Calculated properties

gas-phase dissociative electron attachment e⁻ + GaMe2(OH2) → GaMe(OH2) + CH3⁻; CCSD(T)//ωB97X-D3(BJ) (remark: not checked against measurements); reaction threshold energy from thermochemistry at 0 K 1.41 eV